First-principles data

| Crystal | Space group | System | measured | Theory | Remark | Result |
|---|---|---|---|---|---|---|
| TiZrSi2 | P2_1/m | - | - | PBE | doubtful: it includes the strain energy of another functional's geometry | formation energy per atom -0.8 eV atom⁻¹ |
| BiBa4Sb | I4mm | (1+1) SL | - | PBEsol | - | formation energy per atom -0.9 eV atom⁻¹ |
| Mn3InC | Pm-3m | - | - | r²SCAN | doubtful: it includes the strain energy of another functional's geometry | formation energy per atom 0.0 eV atom⁻¹ |
| Zn2TeS | Cm | - | ZnS0.5Te0.5 (alloy): band gap 2.36 eV | HSE06@PBE | - | computed band gap 1.8 eV |
| SrO2 | I4/mmm | - | - | PBE | - | electron effective mass m* 1.04 m₀ |
| InS | - | 2D form, bilayer, parallel stacking, S over S | - | PBE+D3(BJ) | - | interlayer binding energy of the bilayer 0.177 J/m^2 |
| SnHfPbBaO6 | P4/mmm | (2+2) SL | - | r²SCAN | - | formation energy per atom -2.7 eV atom⁻¹ |
| NbZrN2 | C2/m | - | - | r²SCAN | - | formation energy per atom -1.6 eV atom⁻¹ |